Simulation summary

compound	space group	system	method	remark	result
epsilon-ZrH2	I4/mmm	-	r2SCAN + Boltzmann transport with electron-phonon scattering	this method missed its lab check	phonon-limited resistivity at 295 K (along a) 14.9 μΩ cm; phonon-limited resistivity at 295 K (along c) 14.7 μΩ cm; phonon-limited resistivity at 295 K (from the conductivity's mean over directions) 14.9 μΩ cm; electron mean free path at 295 K, as ρλ over the phonon-limited resistivity 13.0 nm
amorphous In-Ga oxide (In:Ga = 1:5)	-	In atom (neighbours O at 2.06, 2.08, 2.09, 2.12 and 2.17 Å; nearest metal Ga at 3.13 Å; 4.52 Å from the defect) at an O vacancy (charge +1; the missing O was bonded to 3 Ga; nearest metals Ga at 1.7 Å, Ga at 2.7 Å, Ga at 2.7 Å, Ga at 3.2 Å and Ga at 3.3 Å)	DFT-r2SCAN	not checked against measurements; a learned potential made the glass; this method's Ga and In couplings were 30 to 70% too small in two measured radicals; the isotropic part lacks core polarization; this form is never the stable one in HSE06	isotropic ¹¹⁵In hyperfine coupling 244 MHz; principal ¹¹⁵In hyperfine value (smallest in size) 239 MHz; principal ¹¹⁵In hyperfine value (middle in size) 240 MHz; principal ¹¹⁵In hyperfine value (largest in size) 254 MHz
Al7BN8	Cm	H on N's site, an ordered alloy, on the 2a site with 1 B + 3 Al neighbours at a mean 1.83 Å	r2SCAN with HSE06 band edges	such peaks were too low in GaN	emission peak if radiative (electron capture at charge +1) 1.52 eV
electron-impact ion-pair formation from gas-phase CoH(CO) producing CoH⁻ and CO⁺	-	-	B2GP-PLYP-D3(BJ)//ωB97X-D3(BJ)	not checked against measurements; the double hybrid and the other functionals disagree; a ground state's spin is unsure	thermochemical threshold energy at 0 K 15.68 eV
rearranged form of bare β-Ga2O3(010), after replacing 0.7 O per nm² by S	-	reaction O(surface) + H2S(g) → S(surface) + H2O(g), 1.37 nm² supercell	RPBE//r2SCAN+rVV10	not checked against measurements	mean reaction energy (from zero up to this coverage) -1.25 eV
product complex of the gas-phase protolysis Ti(N(CH3)2)4 + NH3 → Ti(N(CH3)2)3(NH2) + HN(CH3)2	-	spin multiplicity 1	PW6B95-D3(BJ)//ωB97X-D3(BJ)	not checked against measurements	enthalpy at 298 K relative to the separated reactants -22.8 kJ/mol
H-adsorbed Ni(111) (θ = 4.8 H/nm², initially adsorbate-free surface)	-	reaction 1/2 H2(g) → H(surface), 0.62 nm² supercell	rev-vdW-DF2//r2SCAN+rVV10	r2SCAN+rVV10 missed its lab check; its electronic state is in doubt	mean reaction energy (from zero up to this coverage) -0.54 eV; mean reaction energy (from 1.6 per nm² up to this coverage) -0.54 eV
oxidation of the Si-Si bond in the silicon cluster model Si(SiH₃)₂(OH)-SiH₃ by Cl₂ in aqueous solution	-	concerted oxidation with 3 additional explicit waters, etchant concentration 1 mol L⁻¹	ωB97M-V/SMD//B3LYP-D4	this method missed its lab check	electronic energy of the reactant complex relative to the separated reactants -41.1 kJ/mol; electronic energy of the transition state relative to the separated reactants (2 Si-Cl bonds form, Si-Si breaks and Cl-Cl breaks) 8.4 kJ/mol; electronic energy of the product complex relative to the separated reactants -467.8 kJ/mol
gas-phase ion-pair formation e⁻ + SiCl3(NMe2) → SiCl3⁻ + NMe2⁺ + e⁻	-	-	B2GP-PLYP-D3(BJ)//ωB97X-D3(BJ)	not checked against measurements; a ground state's spin is unsure; the ion is taken intact, though it has a lower isomer	thermochemical threshold energy at 0 K 10.12 eV
amorphous BN (sp²-bonded) containing one interstitial Ga atom	-	EF − E_VBM = Eg/2	DFT-r2SCAN	not checked against measurements; the glass is a bond-switching model	most stable charge state 1 e
gaseous HfCl3(dmp)⁻	-	doublet, anion of: trichloro(3-dimethylaminopropyl)hafnium	ωB97X-D3(BJ)	-	highest Hirshfeld spin population on one Cl atom 0.07; Hirshfeld spin population on the 3-dimethylaminopropyl ligand 0.12
Mo (110), bare	-	reaction Mo(PhEt)2 → C16H19Mo* + H* (by C-H scission; Mo(PhEt)2 = bis(ethylbenzene)molybdenum) at a full inhibitor layer of butanal (bound by butanal → C4H7O* + ½ H2; 5.9 per nm²), less one molecule per cell,, surface cell area 1.54 nm²	optB88-vdW//r2SCAN+rVV10	not checked against measurements	transition-state energy (relative to the separated reactants) 1.12 eV; activation barrier (from the adsorbed state) 2.00 eV; shift of the transition-state energy by the inhibitor (inhibited less uninhibited surface, each at its best site) 3.98 eV; reaction energy (from the separated reactants to the adsorbed products) 0.32 eV
amorphous multicomponent oxide with In, Ga and Zn cations in a mole ratio of 1:3:6	-	In atom (neighbours O at 2.05, 2.09, 2.13, 2.19 and 2.25 Å; nearest metal Ga at 3.07 Å), quenched structure 2, no defects	HSE06 ΔSCF on r2SCAN geometries	not checked against measurements; a learned potential made the glass	core-level In 3d binding-energy shift (relative to its element's mean in the defect-free film) 0.28 eV
gas-phase reaction TaEt2 → TaEt + Et	-	-	PBE0-D3(BJ)	-	bond dissociation enthalpy at 298 K 301.7 kJ/mol; reaction entropy at 298 K and 1 bar 191 J/(mol K)
amorphous multicomponent oxide with In, Ga and Zn cations in a mole ratio of 2:1:1	-	Zn atom (neighbours O at 1.95, 2.00 and 2.01 Å; H at 1.65 Å; nearest metal Zn at 3.02 Å; 1.65 Å from the defect) at an O vacancy holding one H (charge -1; as H on metal; the missing O was bonded to 1 In, 1 Ga and 2 Zn; nearest metals In at 1.8 Å, Zn at 2.0 Å, Zn at 2.3 Å, Ga at 2.7 Å and Ga at 3.5 Å)	LAK ΔSCF on r2SCAN geometries	not checked against measurements; a learned potential made the glass; it may ionize in a larger cell; metals trap two of the electrons, and in HSE06 such forms are almost never as stable as charge +1; without the cell's charged background, about 0.2 eV higher per unit of positive charge	core-level Zn 2p binding-energy shift (relative to its element's mean in the defect-free film) 0.29 eV
VCl3	R-3	-	r2SCAN+rVV10//rev-vdW-DF2	not checked against measurements; has imaginary modes; open d shells are described poorly without a U	harmonic enthalpy of formation at 298 K (from solid V and Cl2 gas at 1 bar) -1.685 eV/atom